{"compound": "Ti₅TaFe₆", "space_group": "Cmmm", "method": "r²SCAN", "formation energy [eV/atom]": -0.19}
{"compound": "Y₄C₂BiS", "space_group": "P6̄m2", "method": "r²SCAN", "formation energy [eV/atom]": -1.13}